DFT results

- aluminum nitride (AlN), substitutional Au on the Al site (Au_Al), charge +1, 3 unpaired electrons: DFT-HSE06 (remark: from a small supercell, whose images affect the defect strongly) distance from Au to N (the 4 nearest N) 2.11 Å, stretching force constant between Au and N (the 4 nearest N) 5.4 eV/Å²